Calculated properties

Si-Si + Cl complex at a regular bond near the Si$_4$O$_5$N$_2$/Si(001) interface, 1.0 Å into the Si from interface 1 | DFT-HSE06 (remark: one site in one model; a metastable level; the defect moves or rebonds away from this site; its rebonding leaves an atom further out short of a bond; this method missed its lab check) | trap energy E$_T$ − E$_V$ for the +1/0 transition, referenced to the Si valence band 1.00 eV
interstitial H near the interface of HfSiO4 on Si(001), 6.8 Å into the amorphous HfSiO4 from interface 1, the upper (001) face of Si against HfSiO4, bonded to 1 O at charge +1, bonded to 1 Hf at charge -1 | TASK (remark: one site in one model; the same calculation in HSE06 missed its lab check) | trap energy E$_T$ − E$_V$ for the +1/-1 transition, referenced to the Si valence band 0.44 eV